Calculated properties

ZrSi2 grown by thermal ALD on Si-terminated ZrSi2(021) (indexed with c < a < b) from ZrF4 and SiH3Cl in sequence, doses: 10 Pa for 2 s then 100 Pa for 10 s, with 5 s purges / a mean-field microkinetic model on r2SCAN+rVV10//rev-vdW-DF2 (worse than guessing on published processes) (remark: this model missed its lab check; some by-products' volatility is assumed; no growth of ZrSi2, with solid ZrF4 favoured; that may be false, as this functional puts deposition too far uphill) / net Si growth per cycle at 100 °C 0.016 atoms/nm² / net Zr growth per cycle at 100 °C 0.00 atoms/nm²
thermal ALD of Ti5Si3 on Si/Ti-terminated Ti5Si3(0001) from Ti(C6H6)2, then Si3H8, doses: 10 Pa for 2 s then 100 Pa for 10 s, with 5 s purges / a mean-field microkinetic model on optB88-vdW//rev-vdW-DF2 (worse than guessing on published processes) (remark: this model missed its lab check; growth from the precursor alone may be false; the model has no sink for the precursor's carbon, so any that stays limits growth; no growth of Ti5Si3, with solid SiC favoured; that may be false, as this functional puts deposition too far uphill) / net Si growth per cycle at 300 °C 0.00 atoms/nm² / net Ti growth per cycle at 300 °C 0.00 atoms/nm² / net Si growth per cycle at 400 °C 0.00 atoms/nm² / net Ti growth per cycle at 400 °C 0.00 atoms/nm²